Calculated properties

CaLa2AgAu5 [Amm2] by PET-OMat-S (machine-learned potential) -> mean atomic volume 24 Å^3/atom
La₆AuIn₂ [P-62m, no. 189] by N12 -> mean atomic volume 31 Å^3/atom
Ag7Cu2 [C2/m] by DFT-r2SCAN -> mean atomic volume 16 Å^3/atom
WCr3 [Fm-3m] by DFT-r2SCAN -> mean atomic volume 13 Å^3/atom
RbMn₅S₈ [C2/m, no. 12] by DFT-PBEsol -> mean atomic volume 16 Å^3/atom
MgZnSi₂O₆ [C2/c, no. 15] by DFT-PBEsol -> mean atomic volume 11 Å^3/atom
CaHfIrGa [F-43m, no. 216] by r²SCAN+SOC -> mean atomic volume 18 Å^3/atom
Cu₂CdSiTe₄ [Pmn2₁, no. 31] by SevenNet-l3i5+D3(BJ) (machine-learned potential) -> mean atomic volume 27 Å^3/atom
Mg2Zr2PdAuIn2 [P-4m2] by DFT-r2SCAN -> mean atomic volume 20 Å^3/atom
Ti₂WP₂ [P4/mbm, no. 127] by r²SCAN-L -> mean atomic volume 14 Å^3/atom
CaHgGe [P4/nmm, no. 129] by PET-OMat-S (machine-learned potential) -> mean atomic volume 25 Å^3/atom
YRhTe [F-43m, no. 216] by AM05 -> mean atomic volume 22 Å^3/atom